DFT results

[MACE-MPA-0 (machine-learned potential)] Ir2SnPb in No. 38: ΔE_mix vs. P63/mmc IrSn and P63/mmc IrPb = 9.217 meV per atom